Simulation summary

When the (11-20) surface of GeC in R-3m (8.1 Å film) is calculated with HSEsol, the work function is 4.49 eV.

We ran HSE06@PBE on a (10-10) slab of gallium arsenide (GaAs) (around 10 angstroms thick, outermost arsenic swapped out for antimony) and found that its EA is 3.65 eV.

We ran AM05 on a (0 1 0) slab of strontium calcium cadmium antimonide (SrCaCd4Sb4) in C2/m, No. 12 (slab thickness = 9.4 Å) and found that its EA is 2.95 eV.

When the (1 0 0) Na3AsSe4 surface in P-421c, No. 114 (slab thickness = 18.6 Å) is calculated with DFT-LDA, the ionization potential (IP) is 5.57 eV.

We ran DFT (PBE) on HfSiO4 in Pmmm, No. 47 and found that its density is 7.054 g/cm3, its mean nearest-neighbour distance is 1.905 angstrom, its lattice constant a is 2.976 angstrom, its unit-cell parameter b is 6.471 angstrom, its lattice constant c is 6.614 angstrom and its average distance from Hf to its 6 nearest neighbors is 2.032 angstrom. Experiment gives HfSiO4 (hafnon, zircon type, I41/amd) a density of 6.976 g/cm³ (from X-ray cell).

We ran SevenNet-l3i5 (machine-learned potential) on palladium replacing silver in Li-Ag-Sn compound Li2AgSn in F-43m, No. 216 (1-in-8 replacement) and found that its ΔE_sub is -0.91 eV.

We ran DFT (PBEsol) on a (0 1 0) slab of scotlandite (PbSO3) (slab thickness = 10.6 Å) and found that its γ_surf is 0.36 J m⁻².

We ran DFT (PBEsol) on hafnium replacing titanium in B11 TiAg in P4/nmm, No. 129 (25% Hf substitution) and found that its DOS within ~0.4 eV of EF is 0.551 states/eV per atom.